According to ωB97M-V/SMD//B3LYP-D4, the first transition state in the aqueous oxidation of the Si-Ge bond of SiH2(OH)-GeH3 (a cluster model of SiGe) by H2O2 with F⁻ (3 further explicit waters, etchant at 1 mol/L, its parts already together, multistep oxidation; at this point: Si-O forms and H transfer) has a Si–Ge(leaving group) Wiberg bond index of 0.91, an intrinsic atomic orbital partial charge on the central silicon atom of 0.91 e, an IAO charge on the leaving Ge of 0.13 e and a Wiberg bond index of the forming Si–O bond of 0.29.
According to ωB97M-V/SMD//B3LYP-D4, the first transition state for cleavage of the Si–Ge bond in the SiGe cluster model Si(OH)₂F-GeH₃ by HF₂⁻ in aqueous solution (3 further explicit waters, etchant at 1 mol/L, associative path; at this point: Si-F forms) has a Si–Ge(leaving group) Wiberg bond index of 0.88, an intrinsic atomic orbital partial charge on the central silicon atom of 1.62 e, an IAO charge on the leaving Ge of 0.13 e and a Wiberg bond index of the forming Si–F bond of 0.16.